Computed values

With r2SCAN, we obtain for rock salt AlN with Lu on 41.7% of the cation sites (stress-free, one quasi-random Al28Lu20N48 cell) (remark: the same calculation in r2SCAN+rVV10 missed its lab check) an energy difference from the wurtzite phase, E − E_wurtzite of 238.1 meV per formula unit.